Simulation summary

Pd2P (space group Fm-3m); r2SCAN+rVV10; electronic DOS in a window of about ±0.2 eV centered on the Fermi energy 0.633 states/eV per atom; Fermi velocity averaged over the Fermi surface 6.198 10⁵ m/s; directionally averaged bare plasma frequency 6.836 eV; orientation-averaged ρλ product 7.160 10⁻¹⁶ Ω m²